Simulation summary

We ran r2SCAN meta-GGA on an O atom (bonded to 2 In, 1 Ga and 1 Zn; 3.43 Å from the defect) at an O vacancy holding two H (charge +2; as one H on metal and a hydroxyl; the missing O was bonded to 1 In, 1 Ga and 1 Zn; nearest metals Zn at 1.9 Å, Ga at 2.0 Å, In at 2.5 Å, Ga at 2.7 Å and Ga at 3.1 Å) in amorphous InGaZnO4 (remark: such values missed their lab check; a learned potential made the glass) and found that its C_Q (e²qQ/h) of ¹⁷O is 0.35 MHz and its asymmetry η_Q of the quadrupole coupling tensor is 0.82.

We ran r2SCAN meta-GGA on an O atom (bonded to 2 In and 2 Ga; 2.57 Å from the defect) at an O vacancy holding one H (charge +1; as H on metal; the missing O was bonded to 2 Ga and 1 Zn; nearest metals Ga at 1.9 Å, Zn at 1.9 Å, Ga at 2.4 Å, Ga at 2.4 Å and Ga at 3.4 Å) in amorphous indium gallium zinc oxide with an atomic ratio of In:Ga:Zn = 2:1:1 (remark: such values missed their lab check; a learned potential made the glass) and found that its C_Q (e²qQ/h) of ¹⁷O is 1.71 MHz and its asymmetry η_Q of the quadrupole coupling tensor is 0.59.

When an O atom (neighbours Ga at 1.89 Å (which has 4 O), Zn at 1.97 Å (4 O), Zn at 2.01 Å (4 O), Zn at 2.04 Å (4 O); 2.21 Å from the defect) at an O vacancy (charge +2; the missing O was bonded to 2 Ga and 1 Zn; nearest metals Ga at 1.7 Å, Zn at 1.9 Å, Ga at 1.9 Å, Zn at 3.3 Å and In at 3.3 Å) in amorphous indium gallium zinc oxide with an atomic ratio of In:Ga:Zn = 1:1:2 is calculated with LAK on r2SCAN geometries (remark: such values missed their lab check; a learned potential made the glass; the structure isn't a minimum in HSE06; includes a lasting rearrangement of the glass), the C_Q (e²qQ/h) of ¹⁷O is 2.38 MHz and the asymmetry η_Q of the quadrupole coupling tensor is 0.53.

We ran HSE06 on r2SCAN geometries on an O atom (bonded to 3 In and 1 Ga; 2.68 Å from the defect) at interstitial H (charge +1; as a hydroxyl; nearest metals In at 2.4 Å, Ga at 2.7 Å, In at 2.7 Å, In at 2.8 Å and In at 2.9 Å) in non-crystalline In-Ga oxide of metal composition In:Ga = 3:1 (remark: such values missed their lab check; a learned potential made the glass) and found that its C_Q (e²qQ/h) of ¹⁷O is -2.42 MHz.

We ran r2SCAN meta-GGA on an O atom (bonded to 3 Ga; to 2 Ga and 1 Zn without the defect; 1.63 Å from the defect) at an O vacancy (charge +2; the missing O was bonded to 3 Ga; nearest metals Ga at 2.0 Å, Ga at 2.2 Å, Ga at 2.4 Å, Zn at 3.1 Å and Ga at 3.1 Å) in non-crystalline Ga-Zn oxide of metal composition Ga:Zn = 2:1 (remark: such values missed their lab check; a learned potential made the glass) and found that its C_Q (e²qQ/h) of ¹⁷O is 6.48 MHz and its asymmetry η_Q of the quadrupole coupling tensor is 0.38.

We ran r2SCAN meta-GGA on an O atom (bonded to 2 In and 1 Ga at 1.80 to 2.19 Å) in non-crystalline In-Ga oxide of metal composition In:Ga = 1:1 (defect-free, quenched sample 3) (remark: such values missed their lab check; a learned potential made the glass) and found that its C_Q (e²qQ/h) of ¹⁷O is 5.07 MHz and its asymmetry η_Q of the quadrupole coupling tensor is 0.62.

We ran LAK on r2SCAN geometries on an O atom (bonded to 2 In and 1 Zn; to 3 In and 1 Zn without the defect; 2.45 Å from the defect) at interstitial H (charge -1; as H on metal; nearest metals Zn at 1.7 Å, In at 1.7 Å, Zn at 2.5 Å, In at 3.1 Å and In at 3.3 Å) in amorphous In-Ga-Zn oxide (In:Ga:Zn = 5:1:3) (remark: such values missed their lab check; a learned potential made the glass; usually not the lowest form at this charge; the sign means little, as η is near 1) and found that its C_Q (e²qQ/h) of ¹⁷O is 3.16 MHz.

We ran LAK on r2SCAN geometries on an O atom (bonded to 2 In and 1 Ga; 3.03 Å from the defect) at an O vacancy (charge 0; the missing O was bonded to 2 In and 2 Zn; nearest metals In at 1.8 Å, Zn at 2.0 Å, Zn at 2.1 Å, In at 2.4 Å and Zn at 3.2 Å) in amorphous indium gallium zinc oxide with an atomic ratio of In:Ga:Zn = 3:1:1 (remark: such values missed their lab check; a learned potential made the glass; the sign means little, as η is near 1) and found that its C_Q (e²qQ/h) of ¹⁷O is 1.77 MHz.